formula; space group; case; functional; remark; result
interstitial hydrogen in a monoclinic HfO₂(010) stack between TiN(001) electrodes, enriched by 7.5 O per nm²; -; 3.9 Å inside the electrode from interface 2, 9.4×10¹³ per cm²; hybrid DFT (HSE06); "one site in one model; only metastable here; not checked against measurements"; formation energy at the electrode's Fermi level (against H2 molecules) 2.05 eV
layered hexagonal (held flat) GaN with Mg on 16.7% of the cation sites and Zr on 16.7% of the cation sites; -; clamped to the wurtzite phase's (0001) plane at +2% biaxial strain, one quasi-random Ga32Mg8Zr8N48 cell; r2SCAN+rVV10; -; "volume per cation site 23.11 Å³; c/a ratio 1.416; mean in-plane stress (positive if tensile) -8.9 GPa"
the transition state of the gas-phase ligand exchange SiH2(CH3)(N(CH3)2) + BH3 → SiH3N(CH3)2 + BH2CH3; -; singlet path; ωB97X-D3(BJ); -; "Si-C distance (breaking bond) 1.98 Å; Si-C Mayer bond order (breaking bond) 0.74; B-H distance (breaking bond) 1.22 Å; B-H Mayer bond order (breaking bond) 0.73; Si-H distance (forming bond) 1.98 Å; Si-H Mayer bond order (forming bond) 0.22"
near-interface oxygen vacancy in a-ZrO₂/a-Al₂O₃; -; 0.6 Å into the amorphous ZrO2 from interface 1; DFT (r2SCAN); "one site in one model; the glass itself may hold the carrier; the same calculation in HSE06 missed its lab check"; transition level above valence band of amorphous ZrO2 (+1/0) 3.28 eV
a free-standing (111) film of 6 cation layers cut from polar orthorhombic (Pca21) ZrO2; -; polar axis c, with 1 × (OH⁻ added on the positive face and H⁺ added on the negative face), doped with 2 Y for Zr and 1 O vacancy per 46 Å² cell, dopants in the outermost cation layer at the polarization's positive face; PBEsol on r2SCAN+rVV10 geometries; "not checked against measurements; includes a lasting rearrangement of the host"; solution energy (taking up bixbyite Y2O3 and giving off monoclinic ZrO2) -0.758 eV per Y
amorphous Ga-Zn oxide (Ga:Zn = 5:1); -; "O atom (bonded to 2 Ga and 1 Zn; 3.04 Å from the defect) at an O vacancy with one H 2.1 Å away (charge -1; as H on metal; the missing O was bonded to 3 Ga; the metals nearest to the vacant site are Ga at 1.5 Å, Ga at 1.7 Å, Ga at 2.5 Å, Ga at 3.5 Å and Zn at 3.5 Å)"; LAK on r2SCAN geometries; "such values missed their lab check; a learned potential made the glass; metals trap two of the electrons"; quadrupole coupling C_Q of ¹⁷O 4.29 MHz
monoclinic HfO₂; P2₁/c; N incorporated on the O sublattice next to Sr incorporated on the Hf sublattice, charge +2, spin 1/2, on the O site with 3 Hf at a mean 2.08 Å, about C1 symmetry; PBEsol on HSE06 geometries; -; "net spin on all the Hf atoms 0.03 electrons; net spin on all the N atoms 0.61 electrons; net spin on all the O atoms 0.35 electrons; net spin on all the Sr atoms 0.00 electrons"
diamond-cubic Ge; Fd-3m; Bi on Ge's site next to a vacancy of Ge, at the measured lattice, charge 0, spin 1/2, about Cs symmetry, nucleus: Ge with 3 Ge at 2.47 to 2.50 Å, with the most spin, mean of 2 alike; PBEsol on HSE06 geometries; "probably depends on the cell's size; sensitive to the k-mesh; rough, as it's sensitive to the k-mesh; the isotropic part lacks core polarization"; "isotropic ⁷³Ge hyperfine coupling a -69.6 MHz; axial ⁷³Ge hyperfine coupling b (A∥ = a + 2b) -5.16 MHz"
cleavage of one H atom from adsorbed SiH₂Br₂ to form SiHBr₂* and H* on the Sc/Si termination of ScSi(010) (axes chosen so that c < a < b); -; -; harmonic transition-state theory on RPBE//rev-vdW-DF2; "it probably has a faster way to split; further bonds break past the saddle"; log10 of the reaction probability per collision from the gas (300 °C) 0.0
oxygen-deficient ferroelectric o-phase ZrO₂ (Pca2_1), uncompensated, O-site vacancy fraction 1.56%; -; (001) film at +2% biaxial strain, Zr32O63 cell, uniform polarization reversal with oxygen crossing the cation planes, through Pbcm; DFT (r2SCAN); "the same calculation in r2SCAN+rVV10 missed its lab check; real films switch at far lower fields"; "intrinsic coercive field from the path's steepest slope (forward) 13.7 MV/cm; intrinsic coercive field from the path's steepest slope (backward) 13.8 MV/cm"
amorphous oxide of In and Zn in the atomic ratio 2:1; -; "Zn atom (bonded to 4 O; 2.83 Å from the defect) at an O vacancy (charge 0; the missing O was bonded to 3 In and 1 Zn; nearest metals In at 2.0 Å, In at 2.1 Å, In at 2.5 Å, Zn at 2.8 Å and In at 3.0 Å)"; LAK on r2SCAN geometries; "such values missed their lab check; a learned potential made the glass; it may ionize in a larger cell"; quadrupole coupling C_Q of ⁶⁷Zn 22.5 MHz
amorphous In-Ga-Zn oxide (In:Ga:Zn = 2:3:1); -; "Ga atom (neighbours O at 1.76, 1.76 and 1.79 Å; nearest metal Zn at 2.90 Å; 2.37 Å from the defect) at an O vacancy (charge +2; the missing O was bonded to 2 In and 2 Ga; nearest metals Ga at 2.4 Å, In at 2.5 Å, Ga at 2.6 Å, In at 2.9 Å and In at 3.6 Å)"; DFT (r2SCAN); "such values missed their lab check; a learned potential made the glass"; "quadrupole coupling C_Q of ⁷¹Ga 65.1 MHz; field-gradient asymmetry η 0.06"
rutile TiO₂; -; Ir incorporated on the Ti sublattice, net spin 2 μB at charge +1 and 1 μB at charge 0; DD-r2SCAN; "depends on the cell's size; the host also self-traps holes; such barriers missed their lab check, and real ones can be far lower"; "classical capture barrier from the configuration-coordinate curves (hole capture at charge 0) 0.30 eV; Marcus capture barrier (hole capture at charge 0) 0.30 eV"
clean rutile GeO₂(110); -; ordered monolayer of the thiol C6H6S (R-SH → RS* + H*, R = phenyl, H* on a surface anion); r2SCAN+rVV10 on rev-vdW-DF2 geometries; "not checked against measurements; sensitive to the slab's thickness; a small difference, which magnifies errors"; reaction energy per added molecule (on going from 2.80 to 3.74 per nm², negative if favourable) -0.3 eV
gas-phase ligand-exchange reaction WH₃F₃ + BH₃ → WH₄F₂ + BH₂F; -; -; ωB97M-V//ωB97X-D3(BJ); not checked against measurements; "reaction enthalpy at 298 K -26.3 kJ/mol; Gibbs energy of reaction at 100 °C and 1 bar -28.7 kJ/mol; Gibbs energy of reaction at 200 °C and 1 bar -29.2 kJ/mol; Gibbs energy of reaction at 300 °C and 1 bar -29.6 kJ/mol; Gibbs energy of reaction at 400 °C and 1 bar -29.8 kJ/mol"
protolytic elimination of H₂ from RhH(CO)₄ + HBr to form RhBr(CO)₄ in the gas phase; -; -; PW6B95-D3(BJ)//ωB97X-D3(BJ); the same calculation in ωB97M-V missed its lab check on transition metals' reaction enthalpies; reaction enthalpy at 298 K -23.4 kJ/mol
gaseous SiFClI2; -; name: chlorofluorodiiodosilane; binary-encounter-Bethe (BEB) theory on G0W0 levels//ωB97X-D3(BJ); this method missed its lab check; peak total electron-impact ionization cross section 17.1 Å²
pristine (111) facet of Ni; -; ordered monolayer of the alkyne C10H18 (R-C≡CH → RCC* + ½ H2, R = octyl), 4.81 molecules per nm², 1 per cell; BEEF-vdW on rev-vdW-DF2 geometries; not checked against measurements; "reaction energy per molecule (from the uncoated surface and the gas, negative if favourable) -1.74 eV; work function of the uncoated surface 5.27 eV"
dissociation step H₂(a) → 2 H(a) over Mo(110) with an acac surface density of 2.3 nm⁻²; -; 1.75 nm² cell, acac: acetylacetonate; harmonic transition-state theory on optB88-vdW//rev-vdW-DF2; "the same calculation in rev-vdW-DF2 missed its lab check on clean surfaces' barriers; the layer has a lower arrangement that the search missed"; "log10 of the forward rate constant in s⁻¹ (200 °C) 13.0; log10 of the forward rate constant in s⁻¹ (300 °C) 13.1; log10 of the forward rate constant in s⁻¹ (400 °C) 13.1; log10 of the backward rate constant in s⁻¹ (300 °C, per site at unit coverages) 6.7; log10 of the reaction probability per collision from the gas (300 °C, if the layer doesn't block it) -0.2"
hexagonal BN; -; C incorporated on the N sublattice next to a H interstitial defect, at the measured lattice, charge -1, spin 1/2, about C3v symmetry, nucleus: B with 2 N at 1.45 Å and 1 C at 1.51 Å, 2.16 Å from the atom with the most spin, mean of 3 alike; PBEsol on HSE06 geometries; this charge is never the stable one; "isotropic ¹¹B hyperfine coupling a 4.79 MHz; axial ¹¹B hyperfine coupling b (A∥ = a + 2b) 4.90 MHz; quadrupole coupling eQVzz/h of ¹¹B 3.74 MHz; net spin on the atom (in its Voronoi cell) 0.067 electrons"
Co1 Si1; P2₁3; O atoms randomly occupying interstitial sites, 3.1 per 100 lattice sites, begun with parallel moments; DFT (PBEsol); -; "shortest distance from O to the nearest O 2.52 Å; shortest distance from O to the nearest Co 1.83 Å; shortest distance from O to the nearest Si 1.70 Å; shortest distance from Co to the nearest Co 2.36 Å; shortest distance from Co to the nearest Si 2.08 Å; shortest distance from Si to the nearest Si 2.41 Å"
a-InGaZnO₄ model prepared by cooling at 3 K/ps; -; "O atom (of those within 4 Å) whose 1s level changes most at an O vacancy holding one H (charge -1; with two electrons trapped on metals)"; r2SCAN ΔSCF; "not checked against measurements; a learned potential made the glass; some sites may ionize in a larger cell; some sites include a lasting rearrangement of the glass; most sites are probably less stable than at charge +1"; scatter (1σ) of the core-level O 1s binding-energy shift (over 29 sites) 0.37 eV
O vacancy with 2 N in place of 2 O beside it near the interface of SiO2 on the polar faces of GaN; -; 0.7 Å into the amorphous SiO2 from interface 1, the Ga face, (0001), of GaN against SiO2; hybrid DFT (HSE06); "one site in one model; the defect moves or rebonds away from this site; includes a wider rearrangement of the stack; not checked against measurements"; passivation reaction energy (negative if exothermic) exchanging atoms with N2 molecules and O2 molecules (Fermi level at mid-gap of GaN) 7.51 eV
4H-SiC; -; Cl incorporated on the C sublattice, 4H polytype, charge +3, C3v symmetry, atom: the defect's Cl, with 4 Si as neighbours; PBEsol at r2SCAN's lattice; -; single-atom (Einstein) wavenumber (stiffest axis, with all other atoms held) 289 cm-1
a shorted capacitor of polar (Pca21) HfO2 (111) between Ru(0001) electrodes; -; 6 cation planes thick, hcp Ru strained to fit the film, abrupt single-domain model, polarization counted from cubic fluorite, with 1/2 N added for each outermost cation at its top interface, polarized toward the top interface; PBEsol on r2SCAN+rVV10 geometries; not checked against measurements; shift of the top interface's electron barrier from the stoichiometric interface's 0.20 eV
Si(111) with one H bonded to every outermost Si atom; -; "etch step Cl2(g) → Cl (on a further Si) + Cl (on a further Si), with the surface's Si-Si and Si-Si parted, and Si-H formed (the first reaction of Cl2 near the Si-Si back bond of (*Si)SiCl3; once the site has reacted with 2 HCl), 1.15 nm² cell"; transition-state theory on RPBE//r2SCAN+rVV10; "r2SCAN+rVV10 missed its lab check on barriers; another bond may react more easily"; "log10 of the rate of crossing the barrier in s⁻¹ (from the gas at 1 Torr, per free site, 25 °C) -15.7; log10 of the rate of crossing the barrier in s⁻¹ (from the gas at 1 Torr, per free site, 250 °C) -7.5; log10 of the rate of crossing the barrier in s⁻¹ (from the gas at 1 Torr, per free site, 600 °C) -3.0"
Si at the Σ3 (111)[1-10] symmetric tilt grain boundary in bcc Ta; -; substituting for Ta 1.4 Å from the boundary plane, one solute atom per 0.76 nm²; DFT (r2SCAN); this method missed its lab check; segregation energy from a substitutional site in bulk Ta (negative if bound) -0.76 eV
hydrogenated amorphous silicon carbide (a-SiC:H, 42 at.% H, Si₄₀C₄₄H₆₀ cell); -; reaction Si-C + CH3OH → Si-OCH3 + H-C of one molecule with one Si-C bond, at one 1.88 Å bond picked for a low transition state, with the attacked Si bonded to 4 C, and the leaving C to 4 Si at angles of 85°, 119° and 137° to the bond; PBE0-D3(BJ) on r2SCAN+rVV10 geometries; "barely checked against measurements; the glass is a bond-switching model; other bonds change too; probably about 0.2 eV too low, to judge by coupled cluster on molecules; the attacked bond doesn't fully break"; "transition-state energy (relative to the free gas and the empty glass) 1.18 eV; activation barrier (from the molecule's lowest state beside the bond) 1.46 eV"
HfS₂ (P-3m1) with 2.08% of the Hf sites occupied by Nb (3.1×10²⁰ cm⁻³); -; bulk layered crystal, periodic array of neutral dopants, at the undoped r2SCAN+rVV10 lattice, site symmetry 2/m, no spin-orbit coupling; TASK on r2SCAN+rVV10 geometries; "not checked against measurements; another form is close in energy, and other methods may prefer it; one dopant per cell can't show mixed charge states"; number of free carriers per dopant in the host's bands 0.00
2H-WS2 (P63/mmc) with Mo on 4.17% of the W sites (7.7×10²⁰ cm⁻³); -; bulk layered crystal, periodic array of neutral dopants, at the undoped r2SCAN+rVV10 lattice, no spin-orbit coupling; TASK on r2SCAN+rVV10 geometries; not checked against measurements; "shift of the valence band edge on doping (aligned at the host's cores) -0.007 eV; spectral weight kept by the valence band edge 100 %; share of the valence band edge on Mo 4.0 %; shift of the conduction band edge on doping (aligned at the host's cores) -0.007 eV; spectral weight kept by the conduction band edge 89 %; share of the conduction band edge on Mo 6.4 %"
α-cristobalite SiO₂(101) surface with 4.9 single silanol groups/nm²; -; "reaction O-GaMe2* + iPrOH → O-GaMe(OiPr)* + CH4 (co-reactant's ligand exchange; following O-H* + GaMe3 → O-GaMe2* + CH4; the grafted Ga is bonded to one O and one OH of the surface), 1.63 nm² cell"; transition-state theory on HSE06-D3(BJ)//r2SCAN+rVV10; r2SCAN+rVV10 missed its lab check on barriers; "log10 of the rate constant of crossing the barrier in s⁻¹ (from the adsorbed state, 100 °C) -1.7; log10 of the rate constant of crossing the barrier in s⁻¹ (from the adsorbed state, 200 °C) 1.4; log10 of the rate constant of crossing the barrier in s⁻¹ (from the adsorbed state, 300 °C) 3.5; log10 of the rate constant of crossing the barrier in s⁻¹ (from the adsorbed state, 400 °C) 4.9"
C; Fd-3m; B on C's site next to Mg on C's site, charge +1, spin 1, about C3v symmetry; hybrid DFT (HSE06); -; "net spin on all the B atoms 0.00 electrons; net spin on all the C atoms 1.89 electrons; net spin on all the Mg atoms 0.12 electrons"